First-principles data

| Compound | System | Functional | Remark | Shortest Cl(adsorbate)-Ir(surface) bond length [Å] |
|---|---|---|---|---|
| Cl2 adsorbed on Ir(111), with a quarter layer of O in fcc hollows (2×2) | coverage 0.98 per nm², intact | rev-vdW-DF2 | at best metastable, as a reacted form is lower in r2SCAN+rVV10 | 2.31 |